Computed values

- cubic manganese(II) hexafluorotitanate (MnTiF₆) in No. 225, under uniaxial strain of +2% in the [111] direction: PBEsol+DMFT largest local d moment surviving at long times in the paramagnet 4.907 Bohr magnetons, largest unscreened (instantaneous) d-shell local moment 4.916 Bohr magnetons
- orthorhombic GePdY₂ in No. 38: PBEsol+DMFT largest local d moment surviving at long times in the paramagnet 0.000 Bohr magnetons, largest unscreened (instantaneous) d-shell local moment 0.764 Bohr magnetons, quasiparticle mass enhancement 1.003
- monoclinic MoNb₂Ta in No. 12: PBEsol+DMFT largest local d moment surviving at long times in the paramagnet 0.100 Bohr magnetons, largest unscreened (instantaneous) d-shell local moment 1.762 Bohr magnetons, quasiparticle mass enhancement 1.079
- Co2Ni3Ag in P4/mmm, -1.5% biaxial strain in the (001) plane: PBEsol+DMFT largest local d moment surviving at long times in the paramagnet 1.236 Bohr magnetons, largest unscreened (instantaneous) d-shell local moment 1.734 Bohr magnetons, quasiparticle mass enhancement 2.917
- orthorhombic MnTi₃ in No. 71: PBEsol+DMFT largest local d moment surviving at long times in the paramagnet 0.135 Bohr magnetons, largest unscreened (instantaneous) d-shell local moment 1.843 Bohr magnetons, quasiparticle mass enhancement 1.199
- cubic GeRu in No. 221: PBEsol+DMFT largest local d moment surviving at long times in the paramagnet 0.000 Bohr magnetons, largest unscreened (instantaneous) d-shell local moment 1.442 Bohr magnetons, quasiparticle mass enhancement 1.090
- monoclinic AgMnO₂ in No. 13: PBEsol+DMFT largest local d moment surviving at long times in the paramagnet 3.179 Bohr magnetons, largest unscreened (instantaneous) d-shell local moment 3.369 Bohr magnetons
- rhombohedral CoPtSi₄ in No. 166: PBEsol+DMFT largest local d moment surviving at long times in the paramagnet 0.024 Bohr magnetons, largest unscreened (instantaneous) d-shell local moment 1.282 Bohr magnetons, quasiparticle mass enhancement 1.041